Simulation summary

aluminum chromium vanadium oxide AlCr2VO6 in No. 146 by HSE -> calculated smallest valence-to-conduction band separation at the same k-point 3.13 eV
magnesium rhodium antimonide MgRhSb in No. 216, (111) slab by RPBE -> E_ads(H) from RPBE -0.41 eV
lead niobium sulfide PbNb2S4 in No. 166 by r2SCAN+rVV10 -> total magnetic moment per atom 0.00 μB/atom
Cd1 In1 P1 Se1 in No. 160 by r2SCAN+rVV10 -> total magnetic moment per atom 0.00 μB/atom